First-principles data

| crystal | space group | system | theory | remark | result |
|---|---|---|---|---|---|
| amorphous In-Ga-O with In:Ga = 1:2 | - | Ga atom (neighbours O at 1.89, 1.93, 1.94, 1.97 and 2.22 Å; nearest metal In at 2.99 Å; 2.28 Å from the defect) at interstitial H (charge +1; as a hydroxyl; nearest metals Ga at 2.3 Å, In at 2.5 Å, In at 2.5 Å, Ga at 2.7 Å and Ga at 2.9 Å) | LAK on r2SCAN geometries | such values missed their lab check; a learned potential made the glass | NQCC C_Q for Ga-71 29.0 MHz; EFG asymmetry parameter η 0.53 |
| clean tungsten (110) surface | - | reaction RuCpEt(CO)2 → C9H9O2Ru* + H* (by C-H scission; RuCpEt(CO)2 = dicarbonyl(cyclopentadienyl)(ethyl)ruthenium), 1.13 nm² periodic slab, gas held at 10 Pa | transition-state theory on r2SCAN+rVV10 | this method missed its lab check on sticking probabilities | base-10 logarithm of the per-site net rate in s⁻¹ at 150 °C, assuming no competing reactions 4.2; base-10 logarithm of the per-site net rate in s⁻¹ at 250 °C, assuming no competing reactions 4.2; base-10 logarithm of the per-site net rate in s⁻¹ at 350 °C, assuming no competing reactions 4.1; base-10 logarithm of the per-site net rate in s⁻¹ at 450 °C, assuming no competing reactions 4.1 |
| a free-standing (101) film of 10 cation layers cut from rutile (P42/mnm) SnO2 | - | bare | r2SCAN+rVV10 | not checked against measurements; the k-mesh can miss a band edge | E_vac − E_VBM averaged over both surfaces 7.53 eV; electron affinity E_vac − E_C (avg. of both sides) 6.16 eV; calculated band gap (counting any surface states) 1.37 eV |
| m-HfO2(001), clean surface | - | etch step *Hf + *OH + HF(g) → *Hf-F + H2O(g) (HF turning OH into H2O; once the site has reacted with 1 HF), in-plane supercell area: 1.06 nm2 | r2SCAN+rVV10 | the surface is metastable, as it has a lower form | r(Hf-F) at the TS, bond formed 2.15 Å; r(O-H) at the TS, bond formed 1.23 Å; F-H separation at the saddle point (bond broken in the reaction) 1.15 Å; r‡(O-Hf), shorter of two cleaved bonds 2.30 Å; O-Hf interatomic distance at the saddle point, longer of two bonds the reaction breaks 2.30 Å; ν_imag of the transition state (lower bound) 496 1/cm |
| gas-phase reaction InF3(NH2Me) → InF3 + MeNH2 | - | - | a collision-limit estimate on PBE0-D3(BJ) | not checked against measurements | upper-bound log10 k(p→∞) at 200 °C, with k in s⁻¹ 0.9; upper-bound log10 k(p→∞) at 300 °C, with k in s⁻¹ 3.8; upper-bound log10 k(p→∞) at 400 °C, with k in s⁻¹ 5.8 |
| polar Pca2₁ phase of HfO2 with 3.12 cat.% Y and 3.12 cat.% Ta | - | zero stress, single Hf30YTaO64 SQS, single domain, axis 1 ∥ long axis, axis 3 ∥ P (fluorite reference) | hybrid DFT (HSE06) | not checked against measurements | elastic modulus C11 369 GPa; elastic modulus C22 418 GPa; elastic modulus C33 409 GPa; elastic modulus C23 132 GPa; elastic modulus C13 104 GPa; elastic modulus C12 141 GPa |
| HfO2 in the orthorhombic Pbcn structure with 3.12% Gd and 3.12% Ta substitution on the cation sublattice | - | zero stress, one Hf30GdTaO64 special quasirandom structure (SQS) | HSE06 on r2SCAN+rVV10 geometries | not checked against measurements | ΔE vs. Pca2_1 -7.3 meV per formula unit |
| deprotonation of aqueous [Co(C3H4N2)(H2O)5]³⁺ to give [Co(C3H4N2)(OH)(H2O)4]²⁺ and H⁺ | - | ligand, in any protonation state: pyrazole | LC-ωPBE-D3(BJ)/SMD//B3LYP-D4 with no outer waters and a literature proton hydration energy | the same calculation in ωB97M-V/SMD missed its lab check; the method's mean absolute error on like measurements is 4.1 log units | pK_a at 25 °C -4.8 |
| Rh | Fm-3m | uniaxial tension along [100] superimposed on a constant hydrostatic tensile stress of 2 GPa, other stress components relaxed, stress and strain relative to the hydrostatic state | DFT (r2SCAN) | run without spin, though a magnetic state lies lower at the highest stress; past the first instability in r2SCAN | dilatation at 27.5% applied strain in tension 13.0 %; dilatation at 30% applied strain in tension 14.5 %; dilatation at 32.5% applied strain in tension 15.9 %; dilatation at 35% applied strain in tension 17.4 % |
| bare Ir(111) | - | C atom (in CHO; bonded to H and O, and to Ir of the surface) of reacted HCHO (split into CHO (on Ir) and H (on Ir)), coverage 0.98 per nm² | r2SCAN on r2SCAN+rVV10 geometries | other products may be lower | ground-state Bader charge of C 0.73 e; Bader atomic charge q(C) in the core-hole final state, hole charge counted -0.17 e; core-hole-induced increase in the adsorbate's Bader electron count (overestimates CT) 1.08 |
| S-on-Ru substitutional defect at a CsCl-type RuAl Σ5 (310)[001] symmetric tilt CSL boundary | - | solute coverage of 1.18 nm⁻² | r2SCAN + Landauer transport | this method missed its lab check on pure metals' clean boundaries; may not be converged | ΔRA relative to the clean boundary -0.25 fΩ m²; ASR (area-specific resistance) 2.14 fΩ m²; 1 − T̄ (T̄ = mean electron transmission probability) 73.7 %; Landauer G/A 0.3443 ×10¹⁵ S/m² |
| MgO | Fm-3m | Pb on Mg's site, in its lowest form at each charge | DFT (r2SCAN) | not checked against measurements | relaxation volume ΔV_rel of the 0 charge state 20.4 Å³; strain derivative of the formation energy in charge state 0 under tensile biaxial strain in the (001) plane -294 meV/%; strain coefficient of the formation energy for uniaxial stress along [110], tension positive, charge state q = 0 -140 meV/% |
| m-phase Hf0.5Zr0.5O2 (P21/c) with a silicon content of 6.25% of all cations | - | epitaxially strained to the (001) plane of the polar phase at +2% biaxial strain, in its own lowest-energy orientation, single Hf15Zr15Si2O64 SQS | r2SCAN+rVV10 | - | ⟨Z*⟩ of Si 4.06 e; ⟨Z*⟩ of Hf 5.14 e; ⟨Z*⟩ of Zr 5.22 e; ⟨Z*⟩ of O -2.55 e |
| gaseous TiCp(OH) | - | name: (cyclopentadienyl)(hydroxo)titanium | ωB97X-D3(BJ) | - | net atomic charge of titanium in the Hirshfeld scheme 0.35 e; Hirshfeld charge of the cyclopentadienyl ligand -0.09 e; charge on the hydroxy group from Hirshfeld population analysis -0.26 e; spin population (Hirshfeld) of the titanium atom 1.82; Hirshfeld spin population of the cyclopentadienyl (Cp) group 0.16; integrated spin density on the OH ligand (Hirshfeld partitioning) 0.03 |
| CH3O(ads) → HCHO(ads) + H(ads) on HfSi(210) (Si termination, b < c < a setting) | - | - | rev-vdW-DF2 | this method missed its lab check | intrinsic activation energy of the surface step, from the adsorbed reactant 1.40 eV |
| gas-phase dissociation Htfac⁺ (rearranged) → CH3C(O)CHCCF3⁺ (as loosely held pieces) + OH | - | parent molecule: trifluoroacetylacetone (enol) | ωB97M-V//ωB97X-D3(BJ) | not checked against measurements | energy change on dissociation at 0 K 3.36 eV |